{"compound": "HfSiO4 in the amorphous state", "system": "reaction Hf-O + HBr → Hf-Br + H-O of one molecule with one Hf-O bond, at one 2.01 Å bond picked for a low transition state, with the attacked Hf bonded to 6 O, and the leaving O to 1 Si and 1 Hf at an angle of 103° to the bond, before the molecule comes", "method": "r2SCAN+rVV10", "remark": "a learned potential made the glass", "net Bader charge of the hafnium atom under attack [e]": 2.61, "Bader charge of the leaving oxygen [e]": -1.45}